formula & space group & case & functional & density of states within about 0.4 eV of the Fermi level [states/eV per atom] & spin polarisation near the Fermi level [%] & net spin moment of the cell [μB] & largest spin moment on one atom [μB] \\
\hline
Sc$_3$MnS$_6$ & R3, No. 146 & Ti$_{\mathrm{Sc}}$ center (site 1 of 3), 1/9 substitution & DFT-HSE06 & 0.203 & 97.94 & 13 & 4.460 \\